Calculated properties

compound	space group	case	theory	calculated energy band gap [eV]
PbSnSSe(11-20) slab	No. 160	10.5 Å thick layer	HSE06	0.76
L12 TiPt3(111) slab	-	13.5 Å thick layer	PBE	0.00
Sn2S3Se	No. 8	atomically thin sheet, 1 monolayer	HSE06@PBE	1.86
GaAlN2(100) slab	No. 31	6.3 Å thick layer	LDA	2.18